First-principles data

cubic diamond (carbon), W_C, charge +2, W relaxed off the site, no free-carrier scattering, 1e20 defects/cm³
functional: r²SCAN + T-matrix and Boltzmann transport
remark: this method missed its lab check on dopants that give free carriers
average phonon-defect relaxation rate 1/τ at 4 THz, force-constant change only: 0.42 ns⁻¹
average phonon-defect relaxation rate 1/τ at 6 THz, force-constant change only: 2.2 ns⁻¹
average phonon-defect relaxation rate 1/τ at 8 THz, force-constant change only: 7.5 ns⁻¹
average phonon-defect relaxation rate 1/τ at 12 THz, force-constant change only: 55 ns⁻¹
average phonon-defect relaxation rate 1/τ at 16 THz, force-constant change only: 200 ns⁻¹
average phonon-defect relaxation rate 1/τ at 24 THz, force-constant change only: 170 ns⁻¹